DFT results

N1 W1 [No. 186], -2.4% biaxial strain in the (0001) plane
functional: LDA
D(E) averaged from about 0.2 eV below to about 0.2 eV above EF: 0.619 states/eV per atom
average band velocity magnitude at EF: 4.282 10⁵ m/s

N2 Ta1 V1 [No. 187], +2.4% biaxial strain in the (10-10) plane
functional: SCAN
remark: doubtful
D(E) averaged from about 0.2 eV below to about 0.2 eV above EF: 0.059 states/eV per atom

Co1 Si2 [No. 191]
functional: PBEsol
D(E) averaged from about 0.2 eV below to about 0.2 eV above EF: 0.921 states/eV per atom
average band velocity magnitude at EF: 3.756 10⁵ m/s
spin polarisation near the Fermi level: 3.67 %
largest single-site spin moment (m_max): 0.350 Bohr magnetons
total-energy difference E − E_Cmce: 786.2 meV/atom

In2SbF [P-6m2]
functional: LDA+SOC
remark: doubtful
D(E) averaged from about 0.2 eV below to about 0.2 eV above EF: 0.424 states/eV per atom

Ag1 Co1 V1 [No. 44], +1.5% biaxial strain in the (001) plane
functional: PBEsol
remark: doubtful
D(E) averaged from about 0.2 eV below to about 0.2 eV above EF: 0.933 states/eV per atom
average band velocity magnitude at EF: 1.894 10⁵ m/s

CsCl-type ZrNi
functional: PBE
D(E) averaged from about 0.2 eV below to about 0.2 eV above EF: 1.159 states/eV per atom
average band velocity magnitude at EF: 4.267 10⁵ m/s

Mo1 S4 V1 [No. 187], +3% biaxial strain in the (0001) plane
functional: LDA
D(E) averaged from about 0.2 eV below to about 0.2 eV above EF: 0.429 states/eV per atom
spin polarisation near the Fermi level: -37.67 %
largest single-site spin moment (m_max): 0.551 Bohr magnetons

C1 Hf1 N1 Nb1 [No. 156], on the lattice of TaNbCN
functional: PBE
D(E) averaged from about 0.2 eV below to about 0.2 eV above EF: 0.679 states/eV per atom
average band velocity magnitude at EF: 3.672 10⁵ m/s